## K4Bi2O5 (space group P-1)
r²SCAN results
volume per atom: 20.6 Å³/atom

## BaAgAuSb₂ (space group I4̄m2)
r2SCAN+rVV10 results
volume per atom: 26.9 Å³/atom